Calculated properties

Ni2Al (Cmmm) by derived from the RPA on formation and cohesion (on PBEsol's orbitals) → heat of formation per weight by the RPA 0.901 kJ/g
yttrium monosilicide (Pnma) by derived from the RPA on formation and cohesion (on PBEsol's orbitals) → heat of formation per weight by the RPA 1.476 kJ/g
B20 CoSi (P213) by derived from the RPA on formation and cohesion (on PBEsol's orbitals) → heat of formation per weight by the RPA 1.087 kJ/g
ScNiSi (Pnma) by derived from the RPA on formation and cohesion (on PBEsol's orbitals) → heat of formation per weight by the RPA 1.908 kJ/g